Simulation summary

crystal & system & theory & remark & valence band edge of MoSe2 relative to the vacuum below the polar layer [eV] & conduction band offset (MoSe2's edge minus the polar layer's) [eV] & conduction band edge of MoSe2 relative to the vacuum below the polar layer [eV] \\
\hline
1L-MoSe$_2$ on polar 1L-CuBiP$_2$Se$_6$ & 2×2/1×1 stacking, polar layer strained to match, polarization pointing toward MoSe$_2$ on its Cu side & rev-vdW-DF2 & not checked against measurements & -5.837 & 0.364 & -4.324 \\